Simulation summary

r²SCAN gives an ordered alloy with Sn substituting for 1 of 16 Ge atoms in Ge (germanium) in Fd$\bar{3}$m (Ge$_{15}$Sn (R3m), uncharged cell, stretched in the [111] direction with all other strains free to relax) a transverse strain (along [1-10], at 1% tensile strain) of -0.1 %, a transverse strain (along [1-10], at 2.5% tensile strain) of -0.3 %, a transverse strain (along [1-10], at 5% tensile strain) of -0.6 %, a transverse strain (along [1-10], at 7.5% tensile strain) of -0.8 %, a transverse strain (along [1-10], at 10% tensile strain) of -0.9 % and a transverse strain (along [1-10], at 12.5% tensile strain) of -1.1 %.
r2SCAN+rVV10 gives the band of the symmetric C-H stretch of CH3 bonded to Si (3 modes per cell) at the reacting site after the step SiMe3(NMe2) → SiMe3* + NMe2* on clean Cu(111) surface (0.9 nm² surface cell) (remark: such values missed their lab check in r2SCAN+rVV10; the product may have lower forms) a harmonic wavenumber (intensity-weighted mean) of 2977 cm-1, an anharmonic wavenumber (Morse estimate) of 2842 cm-1 and a harmonic wavenumber with D in place of H of 2136 cm-1.
HSEsol gives the fluorine–vacancy complex (F$_{O}$–V$_{Be}$) in wurtzite beryllium oxide (global-minimum configuration found for each charge state) (remark: not checked against measurements) a transition level above valence band (0/-1) of 1.76 eV, a pressure coefficient of the transition level's height above the valence band (0/-1) of 5 meV/GPa and a pressure coefficient of the transition level's depth below the conduction band (0/-1) of 44 meV/GPa.
LAK on r2SCAN geometries gives an O atom (bonded to 1 In and 2 Ga; 2.88 Å from the defect) at an O vacancy (charge +2; the missing O was bonded to 1 In, 1 Ga and 1 Zn; nearest metals Zn at 1.7 Å, Ga at 1.9 Å, In at 2.3 Å, Ga at 3.5 Å and Ga at 3.8 Å) in In-Ga-Zn oxide (amorphous, 2:3:1 metal atomic ratio) (remark: such values missed their lab check; a learned potential made the glass) a quadrupole coupling C_Q of ¹⁷O of 4.81 MHz.
LAK on r2SCAN geometries gives an O atom (bonded to 1 In and 2 Ga; 3.88 Å from the defect) at interstitial H (charge -1; as a hydroxyl; nearest metals In at 2.5 Å, In at 2.5 Å, In at 2.5 Å, Ga at 2.9 Å and Ga at 3.1 Å) in In-Ga-O in the amorphous phase (In:Ga at. ratio 1:2) (remark: such values missed their lab check; a learned potential made the glass; metals trap two of the electrons, and in HSE06 such forms are almost never as stable as charge +1; includes a lasting rearrangement of the glass) a quadrupole coupling C_Q of ¹⁷O of 3.46 MHz.
RPBE//rev-vdW-DF2 gives CH3 adsorbed on Al-terminated RuAl(100) precovered with 6.5 CH3 per nm² (supercell area of 1.07 nm²) (remark: the same calculation in rev-vdW-DF2 missed its lab check on clean surfaces; the layer rearranges into a higher form than its reference, and a lower one may exist) an adsorption energy (negative if bound) of -1.17 eV and a change in adsorption energy from the clean surface (positive if weaker) of 0.86 eV.
HSE06 on r2SCAN+rVV10 geometries predicts that Hf$_{0.25}$Zr$_{0.75}$O$_2$:Mg (3.12 cat%) in the monoclinic P21/c phase with compensating V_O on 1.56% of sites (fully relaxed, single Zr$_{24}$Hf$_7$MgO$_{63}$ SQS) (remark: not checked against measurements) has a highest filled level relative to the polar Pca21 phase's (aligned at the anions) of 0.01 eV and a lowest empty level relative to the polar Pca21 phase's (aligned at the anions) of 0.13 eV.
r2SCAN on HSE06 geometries gives a substitutional ruthenium impurity at the titanium site in rutile titanium dioxide (charge +3, spin 1/2, about Cs symmetry, nucleus: Ru with 6 O at 1.74 to 2.13 Å, part of the defect and with the most spin) (remark: not checked against measurements) a quadrupole coupling eQVzz/h of ¹⁰¹Ru of 260 MHz.
PBEsol ΔSCF on r2SCAN+rVV10 geometries gives a surface Hf atom (bonded to 6 O, and to N of the adsorbate; 1.8 Å below the adsorbate-free surface's top heavy atom) beside intact adsorbed SiH3(NMe2) on hydroxylated ($\bar{1}$11) surface of monoclinic HfO$_2$ with 2.3 terminal and 2.3 bridging OH groups per nm² (θ = 0.76 nm⁻²) (remark: its lab check passed, but had no case like this; less sure for a transition metal in a compound) a core-level Hf 4f7/2 binding-energy shift (relative to the substrate's own line) of 0.10 eV.
r²SCAN gives a Zn atom (bonded to 4 O; 3.76 Å from the defect) at an O vacancy (charge 0; the missing O was bonded to 4 Zn; nearest metals Zn at 1.6 Å, Zn at 1.8 Å, Zn at 1.9 Å, Zn at 2.1 Å and Zn at 3.5 Å) in In-Zn-O in the amorphous phase (In:Zn at. ratio 1:3) (remark: not checked against measurements; a learned potential made the glass; with the core hole its sign may differ) an initial-state Zn 1s binding-energy shift (relative to its element's mean in the defect-free film) of 0.09 eV and an initial-state Zn 1s binding-energy shift (relative to the same atom without the defect) of 0.07 eV.
HSE06 gives interstitial O near the interface of SiO$_2$ with the polar 4H-SiC faces, (0001) and (000-1) (0.6 Å into the amorphous SiO2 from interface 2, the C face, (000-1), of 4H-SiC against SiO2, bonded to 1 C + 2 Si at charge +2, bonded to 2 Si at charge -2) (remark: one site in one model) a net spin moment (charge state -1) of 1 μB, a length of the O atom's shortest bond, to Si (charge state -1) of 1.601 Å, an intrinsic atomic orbital (IAO) charge of the O atom (charge state -1) of -0.93 e and a largest Hirshfeld spin of one atom, on C (charge state -1) of 0.58 μB.
r²SCAN predicts that a Zn atom (bonded to 4 O; to 5 O without the defect; 3.26 Å from the defect) at interstitial H (charge +1; as a hydroxyl; nearest metals Ga at 2.3 Å, Ga at 2.4 Å, Zn at 2.5 Å, Zn at 2.6 Å and Ga at 3.1 Å) in amorphous In-Ga-Zn oxide (In:Ga:Zn = 1:4:1) (remark: such values missed their lab check; a learned potential made the glass) has a quadrupole coupling C_Q of ⁶⁷Zn of 24.7 MHz and a field-gradient asymmetry η of 0.70.
GGA-PBEsol predicts that the band of the O-H stretch of weakly hydrogen-bonded OH bonded to Si (the lower in wavenumber of 2 such; 2 modes per cell) at the reacting site before the step O-H* + SiMe3(NEt2) → O-SiMe2(NEt2)* + CH4 on OH-terminated α-cristobalite SiO$_2$(101) with 4.9 single Si-OH groups per nm² (1.6 nm² surface cell) (remark: not checked against measurements) has an infrared intensity (per cell, field normal to the surface) of 28 km/mol.
r²SCAN predicts that magnesium diffusing by the vacancy mechanism in HfC (hafnium carbide) in Fm$\bar{3}$m (on the Hf sublattice, in a pair with one Hf vacancy) has a Bader charge of Mg (in the lowest state) of 1.67 e, a magnetic moment of Mg (in the lowest state) of 0.04 μB, a relaxation volume (in the lowest state) of 2.0 Å³ and a shortest Mg-C distance (in the lowest state) of 2.26 Å.
PBEsol on HSE06 geometries predicts that the gallium–oxygen complex (Ga$_{Si}$–O$_{C}$) in 4H-silicon carbide (4H crystal, complex on hexagonal (h) silicon and cubic (k) carbon sites, Q = 0, electron spin 1/2, roughly C1 geometry) has a net spin on all the C atoms of 0.24 electrons, a net spin on all the Ga atoms of 0.04 electrons, a net spin on all the O atoms of 0.09 electrons and a net spin on all the Si atoms of 0.63 electrons.
GGA-PBEsol gives Y-P co-doped m-Hf$_{0.5}$Zr$_{0.5}$O$_2$ (P21/c), 6.25 cat% Y and 6.25 cat% P (fully relaxed, single Hf$_{14}$Zr$_{14}$Y$_2$P$_2$O$_{64}$ SQS) a mean static permittivity (at fixed strain) of 18.9, a lowest principal static permittivity (at fixed strain) of 16.0, a middle principal static permittivity (at fixed strain) of 18.4 and a highest principal static permittivity (at fixed strain) of 22.2.
GGA-PBEsol predicts that one adsorbed nickel atom at a step with a triangular microfacet (B type) on the (111) surface of platinum has a distance to the nearest Pt atom (at the step's foot) of 2.38 Å, a Bader charge (at the step's foot) of 0.35 e and a magnitude of its Hirshfeld spin moment (at the step's foot) of 0.62 μB.
LAK ΔSCF on r2SCAN geometries gives a Ga atom (neighbours O at 1.81, 1.84, 1.86 and 1.90 Å; nearest metal Zn at 3.01 Å) in In-Ga-Zn oxide (amorphous, 1:3:6 metal atomic ratio) (defect-free, melt-quenched sample 7) (remark: not checked against measurements; a learned potential made the glass) a core-level Ga 2p binding-energy shift (relative to its element's mean in the defect-free film) of 0.05 eV.
HSE06+D3(BJ) predicts that interstitial oxygen close to the interface of a-HfO$_2$ on 1L WSe$_2$ (0.2 Å into the monolayer WSe2 from interface 1, bonded to 1 Hf + 1 Se at charge 0, bonded to 3 Hf at charge -2) (remark: one site in one model; the defect moves or rebonds away from this site; its depth differs with its charge; this method missed its lab check) has an effective correlation energy U (charge -1) of -2.37 eV.
RPBE//r2SCAN+rVV10 gives the removal of one surface atom as NH3(g) on GaN(10$\bar{1}$0) passivated by one OH on each outermost Ga and one H on each outermost N, with 6.1 HF per nm² adsorbed (0.99 nm² supercell) (remark: not checked against measurements; a rebuilt layer, which a real surface needn't reach; an upper bound) a removal energy (at the easiest site found, with any ligands taken from the surface) of 0.84 eV.
r2SCAN+rVV10 predicts that Ruddlesden-Popper Sr4Ti3O10 with 2 La for Sr and 2 Sc for Ti in 2 formula units (lowest arrangement found, stress-free, space group P1) (remark: not checked against measurements; the Ruddlesden-Popper cell can't hold tilts that may lower it) has a mean bond length of Sr of 2.678 Å, a shortest bond of Sr of 2.424 Å, an effective coordination number of Sr of 8.7, a largest displacement of Sr from its ideal site of 0.12 Å, a mean bond length of La of 2.609 Å and a shortest bond of La of 2.415 Å.
optB88-vdW//rev-vdW-DF2 predicts that Al(CH3)2Cl adsorbed on Al/Co-terminated CoAl(110) precovered with 6.6 CO per nm² (0.91 nm² cell) (remark: the same calculation in rev-vdW-DF2 missed its lab check on clean surfaces; an adsorbed state may be short-lived; it may split as it lands; it binds differently on the clean surface) has a change in adsorption energy from the clean surface (positive if weaker) of 0.38 eV.
r²SCAN gives an ordered alloy with Y substituting for 1 of 4 Al atoms in AlN (aluminum nitride) in P6$_3$mc (wurtzite-type, uncharged Al$_3$YN$_4$ cell in space group P3m1 with full (0001) monolayers of Y, [0001] tensile loading with all other stresses relaxed to zero) (remark: the cell distorts with no load, and only one orientation of that was followed; a plane has slipped, so the cell is no longer wurtzite) a transverse strain (perpendicular to the load and to [2-1-10], at 13.8% tensile strain) of -1.2 %, a transverse strain (perpendicular to the load and to [2-1-10], at 15% tensile strain) of -1.2 %, a transverse strain (perpendicular to the load and to [2-1-10], at 16.2% tensile strain) of -1.0 % and a transverse strain (perpendicular to the load and to [2-1-10], at 17.5% tensile strain) of -0.9 %.
HSE06 predicts that a substitutional platinum impurity at the aluminum site in corundum (alumina) (M$_{tot}$ = 1 μ_B at q = 0, M$_{tot}$ = 2 μ_B at q = -1) (remark: from an extrapolated curve; such barriers missed their lab check, and real ones can be far lower) has a classical capture barrier from the configuration-coordinate curves (hole capture at charge -1) of 1.55 eV.
r²SCAN gives a near-interface V_O–H defect in the o-Hf$_{0.5}$Zr$_{0.5}$O$_2$(100)/a-SiO$_2$ stack (1.9 Å into the a-SiO$_2$ from interface 1) (remark: one site in one model; the defect moves or rebonds away from this site; a nearby site is lower; a lower state of another sort isn't counted; the passivant doesn't stay bonded at the defect; not checked against measurements) a binding energy (positive if bound) relative to a free H atom (Fermi level at the VBM of orthorhombic Hf0.5Zr0.5O2) of 4.48 eV.
a mean-field microkinetic model on RPBE//rev-vdW-DF2 (worse than guessing on published processes) predicts that thermal atomic layer deposition of rhodium on the Rh(111) surface from Rh(Me-amd)(CO)$_2$ and CH$_3$OH (doses: 10 Pa for 2 s then 100 Pa for 10 s, with 5 s purges, Me-amd: N,N'-dimethylacetamidinate) (remark: this model missed its lab check; the model has no sink for the precursor's carbon, so any that stays limits growth; self-limited growth, with solid C favoured; not yet steady; growth that counts as self-limited may still rise with the dose) has a net Rh growth per cycle (200 °C) of 0.25 atoms/nm² and a net Rh growth per cycle (300 °C) of 1.6 atoms/nm².
HSE06 predicts that a substitutional chromium impurity at the magnesium site in MgO (magnesium oxide) (M$_{tot}$ = 3 μ_B at q = +1, M$_{tot}$ = 4 μ_B at q = 0) (remark: such energies were too low in their lab check) has a vertical emission energy if radiative (electron capture at charge +1) of 0.33 eV, a vertical photoionization energy (electron release from charge 0) of 3.71 eV, a vertical emission energy if radiative (hole capture at charge 0) of 2.83 eV and a vertical photoionization energy (hole release from charge +1) of 6.21 eV.
r2SCAN+rVV10 predicts that an O dangling bond (backed by one Al) with added H near the interface of amorphous Al2O3 on monolayer WSe2 (1.0 Å into the a-Al$_2$O$_3$ from interface 2) (remark: one site in one model; a nearby site is lower; a lower state of another sort isn't counted; includes a wider rearrangement of the stack; the defect moves or rebonds away from this site; a lower structure may be missing; not checked against measurements) has a passivation reaction energy (negative if exothermic) exchanging atoms with H2 molecules (Fermi level at mid-gap of monolayer WSe2) of -1.51 eV.
ωB97M-V//ωB97X-D3(BJ) gives the gas-phase ion-pair formation e⁻ + NbF5(NHMe2) → NbF5⁻ + HNMe2⁺ + e⁻ (remark: not checked against measurements) a thermochemical threshold energy at 0 K of 7.63 eV.
DD-RSH-CAM gives an interstitial platinum atom in InAl$_7$N$_8$ in Cm (ordered phase of the alloy) (remark: a lower state may be missing; spin-orbit coupling matters here, and is left out; less sure for a partly filled d or f shell; this method missed its lab check) a transition level above valence band (+1/0) of 1.84 eV and a transition level below conduction band (+1/0) of 3.37 eV.
RPBE//r2SCAN+rVV10 predicts that the reaction O-La(C5H5)2* + H2O → O-La(C5H5)(OH)* + CpH (co-reactant's ligand exchange; following O-H* + LaCp3 → O-La(C5H5)2* + CpH; the grafted La is bonded to one O and two OH of the surface) on hydroxylated hexagonal La2O3(0001), with 10.0 OH per nm² (1.20 nm² cell) (remark: r2SCAN+rVV10 missed its lab check on barriers; the barrier may be largely the molecule's release from another site; the reference surface relaxed to a lower form; the surface rearranged as it relaxed) has an activation barrier (from the adsorbed state) of 0.70 eV, a transition-state energy (relative to the separated reactants) of 0.34 eV, a reverse barrier (from the adsorbed products) of 0.55 eV and an overall barrier (largest rise from any state to a later one, desorption included) of 0.70 eV.
r²SCAN gives Au on Hf's site in HfZrO4 in Pc (net spin 1 μB at charge 0 and 0 μB at charge -1) (remark: such barriers missed their lab check, and real ones can be far lower) a Marcus capture barrier (electron capture at charge 0) of 1.69 eV.